Calculated properties

When LiPt2Cu [Cmmm] is calculated with DFT (r2SCAN), the formation energy is -0.38 eV/atom. We ran hybrid DFT (HSE06) on Tl2MgSnTe4 [I-42m] and found that its formation energy is -0.50 eV/atom. When KHg4 (phase not stated) is measured, the formation enthalpy is -0.187 eV/atom. When KHg4 [Cmcm] is calculated with DFT (r2SCAN), the formation energy is -0.16 eV/atom. When GdMgAu2 [P4/mmm] is calculated with DFT-PBE, the formation energy is -0.73 eV/atom. We ran DFT-PBE on ErNi2B2 [C2/c] and found that its formation energy is -0.57 eV/atom. We ran DFT (r2SCAN) on Na2Au3Pb [R-3m] and found that its formation energy is -0.28 eV/atom. When LaSb (NaCl type, Fm-3m) is measured, the formation enthalpy is -70.8 kcal/mol. When LaSb [P63/mmc] (no spin) is calculated with DFT (r2SCAN), the formation energy is -1.50 eV/atom. We ran r²SCAN+U on CdFeO3 [Pnma] and found that its formation energy is -1.31 eV/atom. When GdBiCuO4 [I4mm] is calculated with r²SCAN+rVV10, the formation energy is -2.05 eV/atom. We ran DFT-PBE on aluminum antimonate [P-421m] and found that its formation energy is -2.03 eV/atom. When Mn2RuRh [Fm-3m] is calculated with DFT (r2SCAN), the formation energy is -0.25 eV/atom. When Hg3O(SO4) [Cm] (treated as non-magnetic) is calculated with DFT (r2SCAN), the formation energy is -0.85 eV/atom. When tetragonal Mn3Ge [I4/mmm] is calculated with DFT (r2SCAN), the formation energy is -0.16 eV/atom. When HfTi2N3Cl3 [Aea2] is calculated with r²SCAN+rVV10, the formation energy is -1.96 eV/atom. Experimentally, SnCl2 (phase not stated) has a formation enthalpy of -325.1 kJ/mol (298 K, marked uncertain). When stannous chloride [P31m] is calculated with optB86b-vdW, the formation energy is -1.20 eV/atom. When ordered Hg0.2Cd0.8 [P-3m1] is calculated with DFT (r2SCAN), the formation energy is 0.02 eV/atom. We ran r²SCAN+rVV10 on NaPd2AlO6 [P-31m] and found that its formation energy is -1.45 eV/atom. When Ba4FeO5 [Cmcm] is calculated with r²SCAN+U, the formation energy is -2.58 eV/atom. We ran r²SCAN+rVV10 on Na2CdSe2 [P21/m] and found that its formation energy is -1.06 eV/atom. We ran r²SCAN+rVV10 on PbSn3O8 [Pmn21] and found that its formation energy is -1.71 eV/atom. We ran DFT (r2SCAN) on Sr3Al2Ge2 [Immm] and found that its formation energy is -0.60 eV/atom. When Fe2UO6 [P-31m] is calculated with DFT (r2SCAN), the formation energy is -2.33 eV/atom. We ran DFT-PBE on rubidium indium diselenide [I4/mcm] and found that its formation energy is -0.90 eV/atom. We ran HSEsol on CsAgCl2 [Cmcm] and found that its formation energy is -1.38 eV/atom. When Hf6IrPt2 [I4/mmm] is calculated with DFT (r2SCAN), the formation energy is -0.77 eV/atom. We ran DFT (r2SCAN) on Pb3ZrO8 [R-3] and found that its formation energy is -1.58 eV/atom. We ran DFT (r2SCAN) on Li2BeTiO4 [I-4] and found that its formation energy is -2.82 eV/atom. We ran r²SCAN+rVV10 on NaNbO2 [P63/mmc] and found that its formation energy is -2.52 eV/atom. When Mn2Al [I4/mmm] is calculated with DFT (r2SCAN), the formation energy is -0.19 eV/atom. We ran optB86b-vdW on AgCNO [Cmcm] and found that its formation energy is 0.34 eV/atom. When ZrCoAs [F-43m] is calculated with DFT (LDA), the formation energy is -0.99 eV/atom. When YMnGa [Imma] is calculated with DFT (r2SCAN), the formation energy is -0.45 eV/atom.